- MgHg3Se3Te in Pmm2: N12 reflectivity R(λ = 589 nm) 45.69 %, refractive index at a wavelength of 589 nm 3.790, Im(ñ) at 589 nm 2.230, refractive index at a wavelength of 193 nm 1.206, Im(ñ) at 193 nm 1.564
- orthorhombic potassium trisulfide in No. 36, +2.4% strain along [100], no Poisson relaxation: HSE06 theoretical band gap 2.25 eV
- rhombohedral Ti$_2$HfVN$_4$ in No. 160, biaxial ε$_∥$ = -1.5%, (0001) plane: r2SCAN (0001) out-of-plane strain 1.154 %
- cubic CrSn in No. 198: MACE-MPA-0 (machine-learned potential) (remark: not the ground state) enthalpy of formation 0.34 eV per atom
- trigonal Sc$_2$CI$_2$ in No. 164, biaxial ε$_∥$ = -0.5%, (0001) plane: HSE06+D3 lattice constant a 3.614 angstrom, unit cell dimension c 10.21 angstrom, theoretical density 5.113 g/cm3, mean distance to the closest neighbouring atom 2.607 angstrom, shortest Sc nearest-neighbour distance 2.397 angstrom, longest Sc bond length in the first coordination shell 2.397 angstrom
- Fe2Pt7 in Fmmm: LDA D(E) averaged from about 0.2 eV below to about 0.2 eV above E$_F$ 0.892 states/eV per atom, spin polarization ratio near the Fermi energy -11.28 %, largest local spin magnetic moment μ$_{spin}$ 2.936 Bohr magnetons
- tetragonal triuranium silicide, biaxial ε$_∥$ = +1.2%, (100) plane: PET-MAD-S 1.6 (machine-learned potential) strain energy 4.400 meV per atom, average in-plane stress (σ$_{xx}$ + σ$_{yy}$)/2 (tensile > 0) 3.013 GPa
- tetragonal RbKCdO$_2$ in No. 107: PBEsol average electron effective mass 0.66 m_0
- tetragonal HfCo$_4$Zn$_2$Ge in No. 123: PBEsol (remark: without LO-TO splitting) highest phonon wavenumber at q = 0 (without LO–TO splitting) 290 1/cm
- tetragonal Ba$_2$MgMoO$_6$ in No. 123, P4/mmm chemical order, 33% hetero-pairs: r2SCAN total-energy difference E − E(ordered Fm$\bar{3}$m) 181.9 meV per atom
- orthorhombic Cs$_2$K$_2$ZrSe$_4$ in No. 21: GAM theoretical band gap 1.88 eV
- orthorhombic C$_3$H$_{20}$N$_4$O$_{10}$ in No. 42, at 3 GPa: vdW-DF3-opt2 average electron effective mass 0.67 m_0
- tetragonal Au$_2$CoSn in No. 123: AM05+SOC total magnetic moment per atom 0.38 Bohr magnetons per atom
- IrNi3Co6Al2 in P3m1, on the lattice of IrNi3Ag6Al2: PBEsol mean distance to the closest neighbouring atom 2.497 angstrom, mean first-shell distance at the Co site 2.827 angstrom
- rhombohedral USn in No. 166, [0001] axis strained uniaxially by +0.8%: MACE-MPA-0 (machine-learned potential) lowest Γ-point phonon frequency excluding acoustic modes (imaginary reported as negative) 70.90 1/cm
- rhombohedral KSbTe$_2$ in No. 160, in the RbSbTe$_2$ lattice: PBE0 theoretical band gap 1.67 eV